r²SCAN+rVV10 run on unsupported (101) nanosheet comprising 5 cationic layers of t-ZrO2 (P42/nmc), indexed on a 3.6 × 3.6 × 5.2 Å cell, with 3 NH3 taken up on each face per 45 Å² cell (remark: not checked against measurements; it may have no barrier to the lower form; only metastable) finished: change from the bulk in the spacing between cation layers 1 and 2 (counted from the surface, mean of both faces) = 0.9 %, change from the bulk in the spacing between cation layers 2 and 3 (counted from the surface, mean of both faces) = 0.5 %
r²SCAN+rVV10 run on free-standing Hf0.5Zr0.5O2 slab (parent phase: polar orthorhombic Pca21, orientation: (001), cation layers: 6), polar axis c, Hf and Zr in alternate planes, with 2 H2O taken up on each face per 26 Å² cell, faces named by its polarization as cut (remark: not checked against measurements; the film left that phase as it relaxed, and what it became depends on the search) finished: change from the bulk in the spacing between cation layers 1 and 2 (counted from the polarization's positive face) = -8.5 %, change from the bulk in the spacing between cation layers 2 and 3 (counted from the polarization's positive face) = 11.9 %, change from the bulk in the spacing between cation layers 3 and 4 (counted from the polarization's positive face) = -8.8 %, change from the bulk in the spacing between cation layers 4 and 5 (counted from the polarization's positive face) = 11.9 %, change from the bulk in the spacing between cation layers 5 and 6 (counted from the polarization's positive face) = -8.5 %
r²SCAN+rVV10 run on a free-standing (100) film of 6 cation layers cut from antipolar orthorhombic (Pbca) HfO2, indexed on a 10.0 × 5.2 × 5.0 Å cell, with 1 × (O replaced by NH) on each face per 26 Å² cell (remark: not checked against measurements) finished: change from the bulk in the spacing between cation layers 1 and 2 (counted from the surface, mean of both faces) = 10.1 %, change from the bulk in the spacing between cation layers 2 and 3 (counted from the surface, mean of both faces) = -0.3 %, change from the bulk in the spacing between cation layers 3 and 4 (counted from the surface, mean of both faces) = 0.3 %